DFT results

CeAs5 (P21/m) was studied in PBEsol+D4, where its net magnetization equals 0.07 μB/atom.